Computed values

## Al2Ba (Fd-3m), neutral vacancy on the Al sublattice (V_Al), 24 atoms per supercell
r2SCAN results
average DOS within approximately ±0.4 eV of the Fermi level: 0.493 states/eV per atom

## Cl3PY2 (P4/mmm), Si at the P position (Si_P), substituted fraction x = 1/4
PBEsol results
remark: doubtful
average DOS within approximately ±0.4 eV of the Fermi level: 0.193 states/eV per atom

## CNTi2 (R-3m), Zr at the Ti position (Zr_Ti), x_Zr = 25%
rSCAN results
average DOS within approximately ±0.4 eV of the Fermi level: 0.297 states/eV per atom

## Se4TaW (P-6m2), As at the Se position (As_Se) (next to 3 W), biaxial ε_∥ = +0.5% on (0001), 6.25% As
LDA results
remark: doubtful
average DOS within approximately ±0.4 eV of the Fermi level: 0.481 states/eV per atom

## ordered Hf0.2Zr0.4Ti0.4N (I4/mmm), Cl at the N position (Cl_N) (next to 1 Ti and 5 Zr), x_Cl = 20%
AM05 results
remark: doubtful: the average over energy may be far from the value at the Fermi level itself, and can even change the other way
average DOS within approximately ±0.4 eV of the Fermi level: 0.389 states/eV per atom

## MoNbSe3Te (P3m1), neutral vacancy on the Se sublattice (V_Se) (site 2 of 3), 24 atoms per supercell
rev-vdW-DF2 results
average DOS within approximately ±0.4 eV of the Fermi level: 0.331 states/eV per atom

## PdSbSe (P213)
r2SCAN results
average DOS within approximately ±0.4 eV of the Fermi level: 0.375 states/eV per atom

## δ′-NTi2 (I41/amd), C at the N position (C_N), x_C = 25%
revPBE results
average DOS within approximately ±0.4 eV of the Fermi level: 0.504 states/eV per atom